With PBEsol+SOC, we obtain for the vanadium iridium nickel silicide V₂IrNi₂Si₄ [P3m1, trigonal] a density of states within about 0.2 eV of the Fermi level of 0.549 states/eV per atom, a largest spin moment on one atom of 0.624 μB and a largest orbital moment on one atom, in size of 0.016 μB.
Calculations on the titanium aluminum phosphide Ti₆Al₂P [P6̄2m, hexagonal] with MGGAC yield a density of states within about 0.2 eV of the Fermi level of 0.628 states/eV per atom.
Calculations on SnC [P21/m] (at 2.5 GPa) with PBEsol yield a density of states within about 0.2 eV of the Fermi level of 0.312 states/eV per atom.
With LDA, we obtain for the strontium magnesium zinc silicide SrMgZnSi₂ [P4₂/mmc, tetragonal] a density of states within about 0.2 eV of the Fermi level of 0.308 states/eV per atom.
Calculations on Co₃CuInSn intermetallic [P3m1, trigonal] with AM05 yield a density of states within about 0.2 eV of the Fermi level of 0.634 states/eV per atom.
With r2SCAN, we obtain for Al₂RuCu₂ intermetallic [I4/mmm, tetragonal] a density of states within about 0.2 eV of the Fermi level of 0.261 states/eV per atom.
Calculations on TiPt₂S₅Se [P3m1, trigonal] (+1% biaxial strain in the (0001) plane) with rev-vdW-DF2 yield a density of states within about 0.2 eV of the Fermi level of 0.164 states/eV per atom, an energy relative to the unstrained cell of 1.967 meV/atom and a mean in-plane stress, positive in tension of 1.689 GPa.
With PBEsol+SOC, we obtain for RuRhCo4 [C2/m] a density of states within about 0.2 eV of the Fermi level of 1.499 states/eV per atom, a largest spin moment on one atom of 1.874 μB and a largest orbital moment on one atom, in size of 0.104 μB.
Calculations on the barium copper silicide BaCu₃Si [P4/nmm, tetragonal] with LDA yield a density of states within about 0.2 eV of the Fermi level of 0.520 states/eV per atom.
With PBEsol+SOC, we obtain for Hf₂Ir₂Co₂InSn [P4̄m2, tetragonal] a density of states within about 0.2 eV of the Fermi level of 0.416 states/eV per atom, a largest spin moment on one atom of 1.237 μB and a largest orbital moment on one atom, in size of 0.047 μB.
Calculations on FeAu₅Ag₂ intermetallic [I4/mmm, tetragonal] with LDA yield a density of states within about 0.2 eV of the Fermi level of 0.770 states/eV per atom, a spin polarisation near the Fermi level of -64.23 %, a largest spin moment on one atom of 3.020 μB, a magnetocrystalline anisotropy (positive for an easy axis) of -0.033 meV/atom, a magnetocrystalline anisotropy per volume (positive for an easy axis) of -0.329 MJ/m³ and an orbital moment of the most magnetic element of 0.021 μB.
With v2-sregTM, we obtain for MoSi2-type Ti2Pd [I4/mmm] (+1% uniaxial strain along [001]) a density of states within about 0.2 eV of the Fermi level of 0.652 states/eV per atom and a mean Fermi velocity of 4.093 10⁵ m/s.
Calculations on Co₂BiSbO₆ [R3̄, rhombohedral] with PBEsol yield a density of states within about 0.2 eV of the Fermi level of 0.762 states/eV per atom, a spin polarisation near the Fermi level of -99.98 % and a largest spin moment on one atom of 2.519 μB.
Calculations on the thallium iron selenide TlFeSe₂ [C2/m, monoclinic] (-3% uniaxial strain along [010]) with optB86b-vdW (remark: not the ground state; doubtful) yield a density of states within about 0.2 eV of the Fermi level of 0.721 states/eV per atom.
With HISS, we obtain for MgCu2O3 [Cmmm] a density of states within about 0.2 eV of the Fermi level of 0.278 states/eV per atom.
With BEEF-vdW, we obtain for Sn3S3Se2Te [P3m1] (+0.8% biaxial strain in the (0001) plane) (remark: doubtful: the average over energy may be far from the value at the Fermi level itself, and can even change the other way) a density of states within about 0.2 eV of the Fermi level of 0.152 states/eV per atom.